| Formula | Case | Functional | Remark | Ru-N distance in the transition state (breaking bond) [Å] | Magnitude of the transition state's imaginary frequency (rigid slab) [cm-1] | Net Bader charge on the adsorbate in the transition state [e] | Zero-point correction to the forward barrier [eV] |
|---|---|---|---|---|---|---|---|
| reaction Ru(Me-amd)(CO)* → Ru(CO)* + Me-amd* on Al-terminated RuAl(100) | Me-amd: N,N'-dimethylacetamidinate | rev-vdW-DF2 | - | 3.81 | 35 | -2.66 | 0.00 |
| reaction Ru(Me-amd)(CO)* → Ru(CO)* + Me-amd* on Ru(0001) precovered with 9.8 O per nm² | 1.02 nm² cell, Me-amd: N,N'-dimethylacetamidinate | rev-vdW-DF2 | DFT didn't follow the whole path | 2.90 | 84 | 0.20 | 0.01 |